DFT results

Task: estimate the B2GP-PLYP-D3(BJ)//ωB97X-D3(BJ) result for the gas-phase electron-impact dissociative ionization SiHFI + e⁻ → H⁺ + SiFI + 2e⁻ (remark: not checked against measurements).
Answer: thermochemical threshold at 0 K 15.52 eV

Q: What does r2SCAN+rVV10 give for the reaction Si-N + H2 → Si-H + H-N of one molecule with one Si-N bond in Si3N4 glass (at one 1.79 Å bond picked for a low transition state, with the attacked Si bonded to 4 N, and the leaving N to 3 Si at angles of 108° and 123° to the bond, in the product) (remark: a learned potential made the glass)?
A: The separation between the Si under attack and the departing N is 2.59 Å, the separation between the Si under attack and the incoming molecule's attacking H is 1.46 Å, the distance between the attacking H of the molecule and the transferred H is 2.04 Å and the N(leaving)–H(transferred) distance is 1.03 Å.